Simulation summary

formula, system, functional, remark, result
SiH2Cl adsorbed on Si-terminated Mo3Si(110) precovered with 5.9 I per nm², 1.35 nm² cell, r2SCAN+rVV10//rev-vdW-DF2, the same calculation in rev-vdW-DF2 missed its lab check on clean surfaces, "formation energy (against SiH4(g), HCl(g) and H2(g)) -0.35 eV; change in adsorption energy from the clean surface (positive if weaker) 1.67 eV"
Ni interstitial in a-Zr2Al2O7, "charge state +3, averaged over the lowest-energy site in each cell", r²SCAN, this method missed its lab check; a learned potential made the glass, distance from Ni to its nearest atom 1.83 Å
"initially bare ZrN(100), after adsorbing 14.3 O per nm²", 0.84 nm² cell, r2SCAN+rVV10, "a rebuilt layer, which a real surface needn't reach; from a provisional projection; the slab may be too thin", mean ICOHP of the intact back bonds to N before the modification (lifted surface Zr bonded to 4 O of the added atoms) -3.58 eV; mean ICOHP of the intact back bonds to N after the modification (lifted surface Zr bonded to 4 O of the added atoms) -3.78 eV
rutile titanium dioxide, "Ti-site Co, spin-polarized, total moment 4 μB at charge state -1 and 3 μB at charge state -2", HISS, "the spin is unsure; depends on the cell's size; the host also self-traps holes; such barriers missed their lab check, and real ones can be far lower", classical capture barrier from the configuration-coordinate curves (hole capture at charge -2) 0.12 eV; Marcus capture barrier (hole capture at charge -2) 0.13 eV
amorphous Ga-Zn oxide (Ga:Zn = 5:1), "Ga atom (neighbours O at 1.78, 1.84, 1.88 and 2.09 Å; nearest metal Ga at 3.11 Å; 1.68 Å from the defect) at an O vacancy (charge +2; the missing O was bonded to 3 Ga; nearest metals Ga at 1.7 Å, Ga at 2.4 Å, Ga at 2.7 Å, Ga at 2.9 Å and Ga at 3.2 Å)", r2SCAN ΔSCF, "not checked against measurements; a learned potential made the glass; without the cell's charged background, about 0.2 eV higher per unit of positive charge", core-level Ga 2p binding-energy shift (relative to its element's mean in the defect-free film) 0.43 eV
hydroxylated (-111) face of monoclinic-phase HfO2 bearing 2.3 terminal and 2.3 bridging OH groups per square nanometer, "Cl atom (bonded to Si, and to Hf of the surface; Cl-Si 2.30 Å, Cl-surface Hf 2.69 Å) of intact adsorbed SiMeCl3, θ = 0.76 nm⁻²", PBEsol ΔSCF on r2SCAN+rVV10 geometries, "not checked against measurements; at best metastable, as a reacted form is lower", core-level Cl 2p3/2 binding-energy shift (relative to Cl bonded to Si in gaseous SiMeCl3) -2.23 eV
3C-silicon carbide, "P–B complex (P_Si–B_C), 3C polytype, charge +1, spin 1/2, about Cs symmetry, nucleus: C with 4 Si at 1.88 to 1.91 Å, 3.07 Å from the atom with the most spin, mean of 2 alike", r2SCAN on HSE06 geometries, probably depends on the cell's size, net spin on the atom (in its Voronoi cell) 0.080 electrons
α-cristobalite SiO2(101) surface with 4.9 single silanol groups per nm², "gain peak (mostly the wag of CH2 bonded to C and O) in the infrared difference spectrum (after less before, reacting groups only, field normal to the surface, 20 cm-1 line width) of the step O-H* + Hf(OEt)4 → O-Hf(OEt)3* + EtOH, 1.6 nm² surface cell", r2SCAN+rVV10, not checked against measurements; the product may have lower forms, "infrared intensity gained (per cell, as that of one line of the same height) 5.5 km/mol"
bare (110) face of GaAs, "C atom (bonded to F and 2 C; one of 2 alike) of intact adsorbed hexafluorobutadiene, θ = 0.74 nm⁻²", r2SCAN ΔSCF on r2SCAN+rVV10 geometries, "its lab check passed, but had no case like this; less sure, as electrons probably drifted into a level that the hole pulls down", "core-level C 1s binding energy (from the vacuum level of the adsorbate-free surface, calibrated to one measured line) 291.87 eV"
baddeleyite (zirconium dioxide), "Ta–Sc complex (Ta_Zr–Sc_Zr), charge -1, spin 1/2, about C1 symmetry, nucleus: Zr with 7 O at 2.05 to 2.28 Å, 3.45 Å from the atom with the most spin", r2SCAN on HSE06 geometries, not checked against measurements, quadrupole coupling eQVzz/h of ⁹¹Zr -22.7 MHz
the gas-phase dissociative ionization e⁻ + WOCl4(thf) → WCl4(thf)⁺ + O + 2 e⁻, thf: tetrahydrofuran, B2GP-PLYP-D3(BJ)//ωB97X-D3(BJ), not checked against measurements, thermochemical threshold energy at 0 K 13.37 eV
beta-gallium(III) oxide, "S–Be complex (S_O–Be_Ga), most stable configuration of each charge state", HSE, not checked against measurements, "lowest principal value of the elastic dipole (positive if it expands the crystal) (charge -1, Fermi level at the valence band top) 0.1 eV; middle principal value of the elastic dipole (positive if it expands the crystal) (charge -1, Fermi level at the valence band top) 0.2 eV; highest principal value of the elastic dipole (positive if it expands the crystal) (charge -1, Fermi level at the valence band top) 10.6 eV"
Si40C44H60 model of a-SiC:H at 42 at% H, "reaction Si-C + H2S → Si-SH + H-C of one molecule with one Si-C bond, at a representative 1.86 Å Si–C bond, with the attacked Si coordinated by 1 H and 3 C, and the leaving C by 4 Si at 95°, 104° and 109° to that bond", transition-state theory on r2SCAN+rVV10, not checked against measurements; the glass is a bond-switching model; may be several orders of magnitude too high; no tunnelling or back reaction, "log10 of the rate constant in s⁻¹ (once the molecule is beside the bond, 25 °C) -32.4; log10 of the rate per bond in s⁻¹ (in equilibrium with the gas at 1 bar, 25 °C) -50.2"
CH3CH2CH2CH2* → CH3CH2CH2CH* + H* on Al/Cu-terminated θ-CuAl2(101), -, RPBE//rev-vdW-DF2, -, activation barrier from the adsorbed reactant 1.36 eV
an O vacancy near the interface of amorphous La2O3 on amorphous HfO2, "1.2 Å into the amorphous HfO2 from interface 2, at a site bonded to 3 Hf + 1 La", HSE, one site in one model; a lower structure may be missing; this method missed its lab check, effective correlation energy U (charge +1) -0.24 eV
aluminum nitride (AlN), "H–Zr complex (H_i–Zr_Al), charge -1, spin 1/2, about Cs symmetry, nucleus: N with 3 Al at 1.81 to 1.90 Å and 1 Zr at 2.09 Å, 2.09 Å from the atom with the most spin, mean of 2 alike", r2SCAN on HSE06 geometries, in a test radical the isotropic part was over 25% off the all-electron value, isotropic ¹⁴N hyperfine coupling a 6.03 MHz; axial ¹⁴N hyperfine coupling b (A∥ = a + 2b) 1.80 MHz
silicon (Si), "interstitial Ru atom, neutral defect with 2 unpaired electrons", HSE, "from a small supercell, whose images affect the defect strongly", distance from Ru to Si (the 4 nearest Si) 2.44 Å; stretching force constant between Ru and Si (the 4 nearest Si) 4.3 eV/Å²; distance from Ru to Si (the 5th to 10th nearest Si) 2.72 Å; stretching force constant between Ru and Si (the 5th to 10th nearest Si) 1.5 eV/Å²
sapphire (aluminum oxide), "Si–La complex (Si_Al–La_Al), charge 0, spin 1/2, about C1 symmetry, nucleus: O with 3 Al at 1.81 to 2.01 Å, 2.35 Å from the atom with the most spin", r2SCAN on HSE06 geometries, this charge is never the stable one; in a test radical the isotropic part was over 25% off the all-electron value, isotropic ¹⁷O hyperfine coupling a -108 MHz; axial ¹⁷O hyperfine coupling b (A∥ = a + 2b) -12.5 MHz
CH3CH2OH* → CH3CH2O* + H* on Ru(0001) precovered with 5.9 CH3/nm², supercell area of 1.02 nm², harmonic transition-state theory on r2SCAN+rVV10//rev-vdW-DF2, the same calculation in rev-vdW-DF2 missed its lab check on clean surfaces' barriers; any barrier to entering the layer is left out, "log10 of the reaction probability per collision from the gas (300 °C, if the layer doesn't block it) -4.3"
amorphous In-Ga-Zn oxide (In:Ga:Zn = 2:1:3), "O atom (bonded to 4 In at 2.08 to 2.40 Å), defect-free, quenched sample 6", LAK on r2SCAN geometries, such values missed their lab check; a learned potential made the glass, quadrupole coupling C_Q of ¹⁷O -2.22 MHz
interstitial O near the interface of SiO2 on the polar faces of Al0.25Ga0.75N, "0.4 Å into the amorphous SiO2 from interface 2, the N face, (000-1), of Al0.25Ga0.75N against SiO2, bonded to 1 N + 1 Si at charge +1, bonded to 1 Al + 1 Ga + 1 Si at charge -2", r²SCAN, one site in one model; a metastable level in HSE06; the same calculation in HSE06 missed its lab check, transition level above valence band of Al0.25Ga0.75N (0/-1) 2.75 eV
"Ir(111), with a quarter layer of O in fcc hollows (2×2)", "band of the Ir-C stretch of CH2 bonded to C and Ir (one mode per cell) at the reacting site after the step Ru(EtCp)2 → C14H17Ru* + H* (Ru(EtCp)2 dissociates at a C-H bond of an ethyl's CH3), 1.0 nm² cell", r2SCAN+rVV10, the product may have lower forms, mean length of the stretching bonds 2.120 Å; Cartesian force constant between the bond's two atoms (along the bond) 6.4 eV/Å²; share of the named motion in the band 51 %
(V_O + 2H) defect near the interface of orthorhombic Hf0.5Zr0.5O2(100) on an amorphous Al2O3 layer, "d_int = 0.0 Å (in a-Al2O3, from interface #1)", r²SCAN, one site in one model; the passivant doesn't stay bonded at the defect; a nearby site is lower; a lower state of another sort isn't counted; its depth differs with its charge; the same calculation in HSE06 missed its lab check, transition level above valence band of orthorhombic Hf0.5Zr0.5O2 (+4/+2) 1.95 eV
interstitial Sr in a-Si:H with 10 at.% H, "most stable site in each amorphous cell, cell-averaged", r²SCAN, "not checked against measurements; a learned potential made the glass; a charge between them is left out, as it didn't stay on the guest", transition level above valence band (+2/0) 0.55 eV